Computed values

At the PBE+U level, orthorhombic Sr4ZrCr3O12 (space group Cmmm) shows a largest spin moment on one atom of 2.100 μB.
According to DFT-LDA, Nb2Si3C5 (space group R3m) (at 2 GPa) has a density of states within about 0.2 eV of the Fermi level of 0.246 states/eV per atom.